Simulation summary

r2SCAN+rVV10 run on restructured low-cristobalite SiO2(101) carrying NH2, after uptake of 0.6 HCl nm⁻², removal of one surface atom as H2O(g), 1.63 nm² surface cell (remark: not checked against measurements; an upper bound; the surface is metastable, as it has a lower form) finished: removal energy (at the easiest site found, with any ligands taken from the surface) = 4.48 eV
ωB97M-V/SMD//B3LYP-D4 run on aqueous cleavage of the Si-H bond of Si(OSiH3)(SiH3)2-H (a cluster model of silicon's native oxide) by acid hydrolysis with H3O⁺, with 3 extra water molecules treated explicitly, 1 mol L⁻¹ etchant, direct pathway involving no adduct (remark: this method missed its lab check; a structure keeps a stray imaginary mode; probably too high, as the hydronium must stay beside the bond) finished: Gibbs energy barrier at 25 °C (largest rise from the reactants or any minimum reached first) = 128.5 kJ/mol, log10 of the Eyring rate per bond in s⁻¹ (25 °C, 1 mol/L of etchant) = -9.7, log10 of the second-order Eyring rate constant per bond in L mol⁻¹ s⁻¹ (25 °C, dilute limit) = -9.7
HSE06 run on cubic La2O3 (Ia-3), interstitial Ru (remark: a lower state may be missing; a further charge may be stable; this method missed its lab check) finished: highest stable charge = 5 e, lowest stable charge = 0.00 e
PBEsol ΔSCF on HSE06 geometries run on nitrided SiO2 on the polar faces of 4H-SiC, Si atom (bonded to 2 N at 1.78 to 1.82 Å and 2 C at 1.92 to 1.95 Å; 2.5 Å from the defect's centre; 1.3 Å into the 4H-SiC from the interface at the C face (000-1) of 4H-SiC) at an O vacancy (charge 0; 0.6 Å into the amorphous SiO2 from the interface at the C face (000-1) of 4H-SiC) in a stack (remark: atoms' shifts narrowly missed their lab check; one small model of the interface; a lower structure may be missing; the frozen core made Si's shifts 12% too large in test molecules) finished: core-level Si 2p binding-energy shift (relative to the same atom without the defect) = 0.32 eV, initial-state part of the Si 2p shift (relative to the same atom without the defect) = 0.33 eV, final-state (screening) part of the Si 2p shift (relative to the same atom without the defect) = -0.01 eV
HSE06 on r2SCAN geometries run on amorphous gallium zinc oxide with an atomic Ga:Zn ratio of 5:1, O atom (neighbours Ga at 1.87 Å (which has 4 O), Ga at 1.88 Å (5 O), Ga at 1.98 Å (4 O); 2.66 Å from the defect) at interstitial H (charge -1; as H on metal; nearest metals Ga at 1.5 Å, Ga at 2.4 Å, Ga at 2.6 Å, Ga at 3.0 Å and Ga at 3.1 Å) (remark: such values missed their lab check; a learned potential made the glass; usually not the lowest form at this charge) finished: quadrupole coupling C_Q of ¹⁷O = 3.83 MHz, field-gradient asymmetry η = 0.50
rev-vdW-DF2 run on bare m-ZrO2(-111) surface, ordered monolayer of the phosphonic acid C6H2F5O3P (R-PO(OH)2 → RPO3H* + H*, R = pentafluorophenyl, H* on a surface anion), 2.25 molecules per square nanometre, with 1 in the computational cell (remark: not checked against measurements; protons moved, so the layer isn't quite the equation's product) finished: reaction energy per molecule (from the uncoated surface and the gas, negative if favourable) = -3.70 eV, reaction energy per area (from the uncoated surface and the gas, negative if favourable) = -8.3 eV/nm²
r2SCAN-D4//ωB97X-D3(BJ) run on reactant complex of the gas-phase abstraction Cu(Me-amd) + CH3 → Cu(CH3NC(CH2)NCH3) + CH4, doublet; Me-amd: N,N'-dimethylacetamidinate (remark: not checked against measurements) finished: enthalpy at 298 K relative to the separated reactants = -161.1 kJ/mol
LC-ωPBE run on interfacial Ge dangling bond (Si₂Ge back-bonds) at SiO2 on unstrained Si0.5Ge0.5(001), 0.9 Å into the Si0.5Ge0.5 from interface 1, total charge 0, reaction: Ge• + HCl → Ge-Cl + H (remark: one path at one site in one model; the released atom ends up bonded, not free; an end point may not be fully relaxed; the path dips below its end; the products have a lower arrangement; not checked against measurements) finished: energy of the final state relative to the neutral dangling bond alone and HCl in the gas = 0.75 eV
r2SCAN on r2SCAN+rVV10 geometries run on bare β-Ga2O3 (010) surface, N atom (in C6H18HfN3; bonded to 2 C and Hf, and to Ga of the surface; one of 2 alike) of the adsorbed product of the step Hf(NMe2)4 → Hf(NMe2)3* + NMe2*, 0.73 nm⁻² coverage (remark: the surface is metastable, as it has a lower form; the product may have lower forms) finished: Bader charge of N (ground state) = -1.26 e, Bader charge of N (with the core hole, counting its charge) = -1.21 e, adsorbate's gain of Bader electrons with the core hole (which overstates the charge transfer) = 0.29, range of the initial-state N 1s shifts over the like atoms (highest less lowest) = 0.12 eV
rev-vdW-DF2 run on the reaction CH3CH2OH* → CH3CH2O* + H* on Ru(0001) precovered with 0.6 cymene per nm², 1.59 nm² cell, cymene: p-cymene finished: O-H distance in the transition state (breaking bond) = 1.41 Å, magnitude of the transition state's imaginary frequency (rigid slab) = 1162 cm-1, net Bader charge on the adsorbate in the transition state = -0.38 e, zero-point correction to the forward barrier = -0.24 eV
r2SCAN run on amorphous In-Ga-Zn oxide (In:Ga:Zn = 2:1:3), Zn atom (bonded to 4 O; 3.62 Å from the defect) at an O vacancy holding one H (charge -1; as H on metal; the missing O was bonded to 2 In and 1 Ga; nearest metals In at 1.9 Å, Ga at 1.9 Å, In at 2.4 Å, Zn at 2.6 Å and Zn at 3.3 Å) (remark: not checked against measurements; a learned potential made the glass; it may ionize in a larger cell; metals trap two of the electrons, and in HSE06 such forms are almost never as stable as charge +1; without the cell's charged background, about 0.2 eV higher per unit of positive charge; with the core hole its sign may differ) finished: initial-state Zn 1s binding-energy shift (relative to its element's mean in the defect-free film) = 0.05 eV, initial-state Zn 1s binding-energy shift (relative to the same atom without the defect) = 0.10 eV
r2SCAN+rVV10 run on H-passivated diamond(110), reaction CH3(g) + H* → CH4(g) (abstraction by a radical) at a surface C atom, 1.07 nm² surface cell finished: zero-point correction to the activation barrier (from the adsorbed state) = -0.08 eV, zero-point correction to the transition-state energy (relative to the separated reactants) = -0.04 eV, zero-point correction to the adsorption energy before reaction = 0.04 eV, zero-point correction to the reaction energy (from the separated reactants to the separated products) = 0.05 eV
r2SCAN run on initially bare amorphous InGaZnO4, then with 6.0 HCl per nm² added, recoil ejection of H2O from the surface, recoil group: whole H2O, direction: outward normal, surface attachment: 1 O-Ga bond, depth of group's O below highest atom: 1.87 Å, cell: 1.16 nm², temperature: 0 K (remark: not checked against measurements; a learned potential made the glass) finished: frozen-atom removal energy (to take neutral H2O far away with every atom frozen) = 2.74 eV
RPBE//rev-vdW-DF2 run on the reaction SiH2I2* → SiH2I* + I* on Si-terminated tetragonal MoSi2(112) precovered with 4.0 N(CH3)2 per nm², 1.24 nm² cell (remark: the barrier may be too high, as the path starts above the reactants' lowest state; the surface itself rearranges; the layer rearranges into a higher form than its reference, and a lower one may exist; DFT didn't follow the whole path) finished: reverse activation barrier from the separately adsorbed products = 2.34 eV, energy of the transition state relative to the gas-phase reactant = 2.92 eV, energy of the transition state less that on the clean surface, both relative to the gas = 2.56 eV
PBEsol ΔSCF on r2SCAN+rVV10 geometries run on AlN (10-10) face with all top aluminum sites singly occupied by NH2 and all top nitrogen sites singly occupied by hydrogen, Si atom (in SiH3; bonded to 3 H, and to N of the surface) of the adsorbed product of the step N-H* + SiH3(NiPr2) → N-SiH3* + HNiPr2, 1.08 nm⁻² coverage (remark: its lab check passed, but had no case like this; the product may have lower forms) finished: core-level Si 2p3/2 binding energy (from the vacuum level of the adsorbate-free surface, calibrated to one measured line) = 104.99 eV
r2SCAN run on amorphous indium zinc oxide with an atomic In:Zn ratio of 5:1, O atom (bonded to 4 In; 3.71 Å from the defect) at interstitial H (charge -1; as H on metal; nearest metals In at 1.8 Å, In at 2.3 Å, In at 2.4 Å, In at 3.6 Å and In at 3.7 Å) (remark: such values missed their lab check; a learned potential made the glass; usually not the lowest form at this charge; includes a lasting rearrangement of the glass) finished: quadrupole coupling C_Q of ¹⁷O = 2.46 MHz, field-gradient asymmetry η = 0.54
rev-vdW-DF2 run on OH-terminated 4H-SiC(0001), one OH per outermost Si atom, ordered monolayer of the aminosilane C6H17NSi (O-H* + R-SiMe2(NMe2) → O-SiMe2R* + HNMe2, R = ethyl), 3.05 molecules per square nanometre, with 1 in the computational cell (remark: this kind of calculation missed its lab check; on the hexagonally stacked one of this polytype's two terraces) finished: monolayer thickness (from the uncoated surface's top atom to the molecules', not counting H) = 4.0 Å
HSE06 run on o-HfO2 (Pca21), Sr dopant on a Hf site, N↑ − N↓ equivalent to 1 μB at q = -1 and 0 μB at q = -2 (remark: one charge is never the lowest (negative U)) finished: transition level above valence band (-1/-2) = 1.09 eV, transition level below conduction band (-1/-2) = 5.00 eV
ωB97X-D3(BJ) run on transition state for the gas-phase ligand-exchange reaction Sn(CH3)4 + SiCl(CH3)3 → Sn(CH3)3Cl + Si(CH3)4, singlet pathway finished: Sn-C distance (breaking bond) = 2.24 Å, Sn-C Mayer bond order (breaking bond) = 0.71, Si-Cl distance (breaking bond) = 2.68 Å, Si-Cl Mayer bond order (breaking bond) = 0.43, Sn-Cl distance (forming bond) = 3.20 Å, Sn-Cl Mayer bond order (forming bond) = 0.19
r2SCAN ΔSCF on r2SCAN+rVV10 geometries run on bare r-TiO2(110) (rutile phase), C atom (in C6H18HfN3; bonded to 3 H and N; one of 6 alike) of reacted Hf(NMe2)4 (split into C6H18HfN3 (on O and Ti) and C2H6N (on Ti)), 0.87 nm⁻² coverage (remark: its lab check passed, but had no case like this; other products may be lower) finished: core-level C 1s binding energy (from the vacuum level of the adsorbate-free surface, calibrated to one measured line) = 291.05 eV
r2SCAN ΔSCF on r2SCAN+rVV10 geometries run on hydroxylated bixbyite In2O3(111) surface with 3.4 bridging OH groups per nm², C atom (in C2H6InO3; bonded to 3 H and In) of the adsorbed product of the step O-InMe2* + O3 → O-InMe(CH2-OOOH)* (earlier: InMe3 binds at O-H and loses Me as CH4), 0.56 nm⁻² coverage (remark: its lab check passed, but had no case like this; the product may have lower forms) finished: core-level C 1s binding energy (from the vacuum level of the adsorbate-free surface, calibrated to one measured line) = 288.82 eV
LAK on r2SCAN geometries run on amorphous indium gallium oxide with an atomic In:Ga ratio of 1:2, Ga atom (bonded to 4 O at 1.77 to 1.92 Å), quenched sample no. 8, free of defects (remark: such values missed their lab check; a learned potential made the glass) finished: quadrupole coupling C_Q of ⁷¹Ga = 22.5 MHz
RPBE at r2SCAN's lattice run on diamond cubic Si (Fd-3m), substitutional Al neighboring the Cr interstitial, Cs configuration, almost trigonal C3v, q = +1 finished: bond length Al-Si (the shortest at the defect, 64-site cell, one k-point) = 2.354 Å
RPBE on rescaled PBEsol geometries run on Rh (Fm-3m), solute Mo on the (111) surface, unreconstructed, with the B step (close-packed, with a triangular microfacet), on the vicinal (332) surface with terraces 12.3 Å wide, one Mo per 8.0 Å of step, relative to Mo in place of a top-layer Rh atom in the terrace's middle (remark: not checked against measurements; a single point with large forces left, so relaxing it would change the energy) finished: site energy (in place of a step-edge Rh atom) = 0.12 eV, site energy (in place of a top-layer Rh atom at the step's foot) = -0.48 eV, site energy (attached to the step as an adatom, with the extra Rh atom at the bulk's energy) = 0.90 eV, site energy (as an adatom on the terrace, with the extra Rh atom at the bulk's energy) = 1.69 eV